## β-Si3N4(0001) with 6.0 NH2 and 6.0 NH per nm², C atom (in C5CrO5; bonded to O and Cr; one of 5 alike) of the adsorbed product of the step Cr(CO)6 → Cr(CO)5* + CO, coverage 0.67 per nm²
r²SCAN ΔSCF on r²SCAN+rVV10 geometries results
remark: not checked against measurements; the product may have lower forms; less sure, as electrons probably drifted into a level that the hole pulls down
ΔE$_{B}$(C 1s) referenced to gas-phase Cr(CO)$_{6}$ (C bonded to O and Cr): -2.71 eV
final-state term of the C 1s core-level binding energy shift relative to the free Cr(CO)$_{6}$ molecule, C bonded to O and Cr: -1.06 eV

## alpha-Ge, carbon on a lattice site adjacent to carbon on a lattice site, μ$_{tot}$(q = -2) = 0 μB, μ$_{tot}$(q = -3) = 1 μB, q = -2 in a metastable atomic configuration
HSE06 + one-dimensional multiphonon theory results
remark: the pair isn't bound at some charges; such values missed their lab check badly, and real capture can be far faster
direct MPE electron capture cross section at room temperature (initial charge -2): 1.6e-16 cm²
direct MPE electron capture cross section at 150 K (initial charge -2): 8.2e-17 cm²
direct MPE electron capture cross section at 450 K (initial charge -2): 1.9e-16 cm²
direct multiphonon electron capture coefficient at room temperature for the defect in charge state -2: 4e-09 cm³/s
E$_{a}$ of the electron capture cross section around 300 K, defect initially in charge state -2: 0.02 eV

## (100) surface of LiF, ligand transfer F* + ZrCl4 → Cl* + ZrFCl3, which hands Cl to a top Li atom (originally bonded to 5 F), 1.18 nm^2 surface supercell
RPBE//r²SCAN+rVV10 results
remark: not checked against measurements
E$_{ads}$ of the reactant prior to reaction (more negative = stronger binding): 0.04 eV
ΔE$_{rxn}$ (separated reactants → separated products): 0.21 eV

## 2H-MoS$_{2}$ [P6$_{3}$/mmc], phosphorus on the sulfur site adjacent to fluorine on the sulfur site, 2H polytype, at the measured lattice, charge 0, atom: Mo with 1 F at 2.23 Å, 4 S at 2.37 to 2.40 Å and 1 P at 2.41 Å, 2.2 Å from the defect
PBEsol ΔSCF on r²SCAN geometries results
remark: such values missed their lab check, which had only other elements
ΔE$_{B}$(Mo 3d) relative to the perfect crystal: -0.05 eV

## wurtzite GaN [P6$_{3}$mc], beryllium in an interstitial position adjacent to iron on the gallium site, charge +2, spin 5/2, about Cs symmetry, nucleus: N with 1 Fe at 1.95 Å and 3 Ga at 1.95 to 1.96 Å, 1.95 Å from the atom with the most spin, mean of 2 alike
HSE06 hybrid DFT results
¹⁴N principal hyperfine coupling constant (smallest in magnitude): 3.74 MHz
¹⁴N HFC principal value A$_{ii}$ (second largest in magnitude): 3.95 MHz
A(¹⁴N) principal value (largest in magnitude): 6.99 MHz
core spin-polarisation contribution to the ¹⁴N Fermi contact term: -1.73 MHz

## gaseous AlBr3(NHMe2), name: tribromo(dimethylamine)aluminium
binary-encounter-Bethe (BEB) theory on G0W0 levels//ωB97X-D3(BJ) results
remark: not checked against measurements
electron-impact TICS at 12 eV: 1.36 Å²
electron-impact TICS at 15 eV: 4.96 Å²
electron-impact TICS at 20 eV: 10.8 Å²
electron-impact TICS at 30 eV: 18.2 Å²
electron-impact TICS at 50 eV: 23.5 Å²
electron-impact TICS at 70 eV: 24.0 Å²

## Si-O bond breaking by H$_{3}$PO$_{4}$(aq) plus H$_{3}$O⁺(aq) in SiO$_{2}$ modeled as a Si(OH)F$_{2}$-OSiH$_{3}$ cluster, extra explicit H2O: 3, etchant: 1 mol/L, preassociated, mechanism: associative
PBE0-D3(BJ)/SMD//B3LYP-D4 results
remark: this method missed its lab check
ΔG$_{PC}$ relative to isolated reactants (T = 25 °C): 39.0 kJ/mol

## CH3C(CH)NC(CH2)NC(CH2)CH3 adsorbed on Al/Cu-terminated η2-CuAl(001) (axes b < c < a)
rev-vdW-DF2 results
remark: this method missed its lab check
ΔE$_{f}$ (vs. CH$_{4}$(g), NH$_{3}$(g), H$_{2}$(g)): 7.11 eV